Calculated properties

| Compound | Symmetry | System | experimental value | Functional | Remark | me* [mₑ] |
|---|---|---|---|---|---|---|
| MgY2S4 | P-6m2 | - | - | LDA | - | 0.72 |
| Ti4PdPt3Sn4 | P-43m | +6.75% shear strain between [110] and [001] | - | SCAN | - | 1.60 |
| ordered ZnS0.75Te0.25 | Cm, no. 8 | - | - | mBJ | - | 0.27 |
| Ca4Cl5F3 | P-43m | - | - | PBEsol | - | 0.87 |
| Ga6P4SbAs | Pm, no. 6 | - | - | LDA | - | 0.07 |
| Rb2KInF6 (rubidium potassium indium fluoride) | Fm-3m, no. 225 | - | - | r2SCAN | - | 0.56 |
| SnBr2 (tin(II) bromide) | Pnma, no. 62 | biaxially strained by -3.6% in the (001) plane, cell otherwise fixed | - | rev-vdW-DF2 | doubtful | 0.54 |
| K2LaScTe4 | C2/m | - | - | PBEsol | doubtful | 0.60 |
| Mg3Zn3S5Se | P3m1, no. 156 | -1.5% [11-20] uniaxial strain | - | r2SCAN | - | 0.23 |
| ZrGeO4 (zirconium germanate) | Cmmm, no. 65 | - | - | r2SCAN | - | 0.39 |
| ordered GeS0.25Se0.75 | Pm, no. 6 | biaxially strained by +2% in the (001) plane, cell otherwise fixed | - | rev-vdW-DF2 | - | 0.25 |
| monoclinic hafnium oxide | - | ε_biax = +3% in the (001) plane | - | PBEsol | - | 1.41 |
| AlAsS2Se2 | P-4, no. 81 | +2% strain along [110], no Poisson relaxation | - | PBE+D3(BJ) | doubtful: the differences between the cells may be largely numerical noise or rounding | 0.79 |
| TlSbO3 | R-3, no. 148 | at the lattice parameters of KSbO3 | - | PBEsol | - | 1.27 |
| ScPO4 | I-4 | +1.6% biaxial strain in the (001) plane | - | PBEsol | doubtful | 8.44 |
| Ga3PAs2 | P3m1, no. 156 | at a pressure of 6 GPa | - | LDA | - | 0.17 |
| ordered In0.75Al0.25P | P-43m, no. 215 | ε_biax = -2.4% in the (001) plane | - | WC | - | 0.13 |
| BaPbZr2O6 (barium lead zirconium oxide) | I4mm, no. 107 | +0.5% [100] uniaxial strain | - | PBEsol | - | 0.57 |
| LiBS2 (lithium metathioborate) | P3m1, no. 156 | +1% [0001] uniaxial strain | - | LDA | - | 0.39 |
| Sn2OF2 | C2/m, no. 12 | ε_biax = +1% in the (001) plane | - | r2SCAN+rVV10 | - | 1.03 |
| ordered Ge1.5Si1.5N4 | P-6, no. 174 | ε_biax = -1.6% in the (0001) plane | - | PBEsol | - | 0.39 |
| AlB2N3 | Cmc21, no. 36 | at a pressure of 8 GPa | - | PBE | - | 0.87 |
| ThTi2O6 (thorium titanate) | C2/c, no. 15 | -1% [010] uniaxial strain | - | PBEsol | - | 2.61 |
| Ca2ZnN2 | I4/mmm | +2.4% biaxial strain in the (001) plane, other dimensions held | - | PBEsol | - | 1.30 |
| Pb2Zn2SeSTe2 | P3m1, no. 156 | - | - | PBEsol | - | 0.31 |
| GeF2 | P212121 | +1.5% uniaxial strain along [001] | - | PBE | - | 1.17 |
| hexagonal WO3 | P6/mmm | +1.5% shear strain between [11-20] and [1-100] | unstrained WO3 (P21/c): electron mass = 0.9 m_e (298 K, approximate value) | PBE | - | 0.26 |
| Ga3LuO6 | R3 | - | - | PBE | - | 0.26 |
| Na2KS3 (sodium potassium sulfide) | Amm2, no. 38 | +1.5% [100] uniaxial strain | - | vdW-DF-cx | - | 0.51 |
| demicheleite-(Cl) (bismuth sulfochloride) | - | - | - | PBE+D3 | - | 0.45 |
| Pd3Nb2S8 (palladium niobium sulfide) | Pbam, no. 55 | - | - | r2SCAN+rVV10 | doubtful | 0.74 |
| Cd2Sb2O7 (cadmium pyroantimonate) | C2/m, no. 12 | - | - | PBE | - | 0.25 |